{"formula": "Nb2WSeS5", "sg": "Cm", "xc": "r²SCAN+D3(BJ)", "electronic density of states near the Fermi level (within about 0.4 eV) [states/eV per atom]": 0.320}
{"formula": "hexagonal Cu3 Ni1(11-20) surface", "sg": "P-6m2", "case": "3.7 Å thick", "xc": "PBEsol", "average nearest-neighbour interatomic distance [Å]": 2.389, "extent of the slab's atomic coordinates along the surface normal [Å]": 2.406, "minimum distance between any two atoms [Å]": 2.234}
{"formula": "TaW4S9Te", "sg": "R3m", "case": "neutral W vacancy (site 1 of 4), 45-atom cell", "xc": "r²SCAN+rVV10", "average outward breathing displacement of the defect's nearest neighbours [Å]": 0.041, "largest atomic shift in the host crystal [Å]": 0.340}
{"formula": "SrCuMnGe2", "sg": "I-4m2", "case": "(100) surface, 4.2 Å film", "xc": "PBEsol+DMFT", "largest long-lived d-shell local moment in the paramagnetic state [Bohr magnetons]": 3.541, "instantaneous d-shell moment (maximum over sites) [Bohr magnetons]": 3.670}
{"formula": "YMn2Al5", "sg": "I4/mmm", "case": "neutral Y-on-Al antisite (12-fold site), 32-atom cell, from the pure elements", "xc": "r2SCAN", "formation energy E_f [eV]": 1.33}
{"formula": "cubic Mn1 Se4 Y2", "sg": "Fd-3m", "case": "Se_i[0], cell size N_atoms = 28", "xc": "r²SCAN-L", "net magnetic moment of the simulation cell (spin only) [Bohr magnetons]": 20, "largest local spin magnetic moment μ_spin [Bohr magnetons]": 4.394}
{"formula": "monoclinic O10 Sn3 Zn2 Zr1", "sg": "Cm", "xc": "PBEsol", "E_form [eV per atom]": -1.92}
{"formula": "tetragonal Ir4 Mo5 Rh1(110) surface", "sg": "P4/mmm", "case": "5.8 Å thick", "xc": "HSE06", "calculated energy gap [eV]": 0.00}
{"formula": "tetragonal Al2 Ge1 Se1", "sg": "I-42d", "xc": "SOGGA", "remark": "doubtful: it includes the strain energy of another functional's geometry", "E_form [eV per atom]": -0.24}
{"formula": "orthorhombic Ga1 Ge2 Ir1(110) surface", "sg": "Cmcm", "case": "10.7 Å thick", "xc": "HSE06", "electronic density of states near the Fermi level (within about 0.2 eV) [states/eV per atom]": 0.185}
{"formula": "trigonal As2 S1 Sc3(10-10) surface", "sg": "P-3m1", "case": "9.8 Å thick", "xc": "r²SCAN+D3(BJ)", "work function [eV]": 3.93}
{"formula": "tetragonal Ba1 Cl4 Pb1", "sg": "P4/mmm", "xc": "optB88-vdW", "B_0 [GPa]": 39}
{"formula": "tetragonal Cu1 Mg4 Ni1", "sg": "P4/mcc", "xc": "PBEsol+DMFT", "largest long-lived d-shell local moment in the paramagnetic state [Bohr magnetons]": 0.028, "instantaneous d-shell moment (maximum over sites) [Bohr magnetons]": 0.831}
{"formula": "CsRb3K2As2", "sg": "P3m1", "xc": "PBEsol", "electronic density of states near the Fermi level (within about 0.4 eV) [states/eV per atom]": 0.751}
{"formula": "tetragonal As2 Fe1 Rh1 Sr1", "sg": "I-4m2", "xc": "MS-B86bl", "electronic density of states near the Fermi level (within about 0.4 eV) [states/eV per atom]": 0.455}
{"formula": "orthorhombic Au5 Fe1 Pd6(010) surface", "sg": "Cmmm", "case": "11.9 Å thick", "xc": "PBEsol", "surface energy σ [J/m2]": 1.53}